cubic Mo$_2$NbTi (#225)
functional: r2SCAN
rms Fermi velocity: 5.67 10⁵ m/s

La6B2C3Br3 (P2/m)
functional: r2SCAN
rms Fermi velocity: 3.83 10⁵ m/s
intermediate-to-minimum plasma frequency ratio: 3.0

hexagonal GeRhSc (#189)
functional: r2SCAN
rms Fermi velocity: 5.58 10⁵ m/s
ω$_p$,max/ω$_p$,min: 4.29

orthorhombic BaGeNi$_2$ (#59)
functional: r2SCAN
rms Fermi velocity: 4.37 10⁵ m/s
ω$_p$,max/ω$_p$,min: 2.91

La3Ru2CuI (R3m)
functional: r2SCAN
rms Fermi velocity: 2.55 10⁵ m/s
intermediate-to-minimum plasma frequency ratio: 2.5

hexagonal Nb$_6$Sn$_6$Y (#191)
functional: r2SCAN
rms Fermi velocity: 4.65 10⁵ m/s
intermediate-to-minimum plasma frequency ratio: 1.2

tetragonal Fe$_8$InZr$_3$ (#115)
functional: r2SCAN
rms Fermi velocity: 2.51 10⁵ m/s
ω_p²(majority spin) − ω_p²(minority spin): 1.6 eV²

Ca5Sn3 (I4/mcm)
functional: r2SCAN
rms Fermi velocity: 2.16 10⁵ m/s
intermediate-to-minimum plasma frequency ratio: 1.0

In5Sn3 (Cmcm)
functional: r2SCAN
rms Fermi velocity: 8.05 10⁵ m/s
intermediate-to-minimum plasma frequency ratio: 3.3

tetragonal Fe$_2$IrZn (#123)
functional: r2SCAN
rms Fermi velocity: 2.22 10⁵ m/s

tetragonal FeNbRh$_2$ (#123)
functional: r2SCAN
rms Fermi velocity: 4.59 10⁵ m/s

PdBi2 (I4/mmm)
functional: r2SCAN
rms Fermi velocity: 9.47 10⁵ m/s
intermediate-to-minimum plasma frequency ratio: 1.2

tetragonal GeMn$_3$N (#140)
functional: r2SCAN
rms Fermi velocity: 3.72 10⁵ m/s
ω_p²(majority spin) − ω_p²(minority spin): -0.1 eV²

rhombohedral CuRhY$_3$ (#146)
functional: r2SCAN
rms Fermi velocity: 1.39 10⁵ m/s

orthorhombic B$_3$Ir$_4$Zn (#47)
functional: r2SCAN
rms Fermi velocity: 6.78 10⁵ m/s

monoclinic B$_2$NbRh$_2$ (#9)
functional: r2SCAN
rms Fermi velocity: 2.26 10⁵ m/s

antiperovskite Mn3SnN (Pm-3m)
functional: r2SCAN
rms Fermi velocity: 3.65 10⁵ m/s

tetragonal H$_7$Hf$_4$Nb$_5$ (#107)
functional: r2SCAN
rms Fermi velocity: 3.73 10⁵ m/s
intermediate-to-minimum plasma frequency ratio: 2.9

MnCo2B4 (Immm)
functional: r2SCAN
rms Fermi velocity: 2.81 10⁵ m/s
ω_p²(majority spin) − ω_p²(minority spin): 0.0 eV²

Hg16Pb7Se5 (P4/mmm)
functional: r2SCAN
rms Fermi velocity: 7.62 10⁵ m/s
intermediate-to-minimum plasma frequency ratio: 2.2

Y3Ru2Si3 (Cmcm)
functional: r2SCAN
rms Fermi velocity: 3.10 10⁵ m/s
intermediate-to-minimum plasma frequency ratio: 1.1

tetragonal Fe$_2$IrNi (#139)
functional: r2SCAN
rms Fermi velocity: 3.79 10⁵ m/s